Simulation summary

Compound, Case, Functional, Remark, "Initial-state Hf 4f BE shift vs. pristine bulk (one atom, 3.0 Å from defect center) [eV]", "Initial-state Hf 4f BE shift vs. pristine bulk (one atom, 3.2 Å from defect center) [eV]", "Initial-state Hf 4f BE shift vs. pristine bulk (one atom, 3.3 Å from defect center) [eV]", "Initial-state Hf 4f BE shift vs. pristine bulk (one atom, 3.9 Å from defect center) [eV]"
baddeleyite-type HfO₂, "complex formed by F substituting for O and Si substituting for Hf, defect charge +1, O site with CN = 3, host d(O–Hf) = 2.04–2.14 Å", r2SCAN, "such values missed their lab check, which had only other elements; the frozen core may make Hf's shifts 10 to 20% too large", 0.06, 0.37, 0.31, 0.32